## Cd1 In2 Mg1 Ni4 Zr2 (Amm2)
DFT (PBE) results
remark: doubtful: it includes the strain energy of another functional's geometry
formation enthalpy: -0.25 eV atom⁻¹

## Au2 Ni3 Sn2 (C2/m)
DFT (PBE) results
formation enthalpy: -0.01 eV atom⁻¹